First-principles data

formula; case; theory; remark; log₁₀ of the rate coefficient in cm³ molecule⁻¹ s⁻¹ at 100 °C in the high-pressure limit; log₁₀ of the rate coefficient in cm³ molecule⁻¹ s⁻¹ at 200 °C in the high-pressure limit; log₁₀ of the rate coefficient in cm³ molecule⁻¹ s⁻¹ at 300 °C in the high-pressure limit; log₁₀ of the rate coefficient in cm³ molecule⁻¹ s⁻¹ at 400 °C in the high-pressure limit
gas-phase reaction Si(CH3)2(N(CH3)2)2 + HOSiH2OSiH2OH → Si(CH3)2(N(CH3)2)(OSiH2OSiH2OH) + HN(CH3)2; "second reactant: a molecular model of a pair of neighbouring silanols; surface modeled: silica"; transition-state theory with Eckart tunneling on ωB97M-V//ωB97X-D3(BJ); "not checked against measurements; a proton relay through the neighboring OH wasn't searched, and can be far lower; part of the path wasn't followed, so the barrier may be higher"; -21.2; -20.5; -20.0; -19.6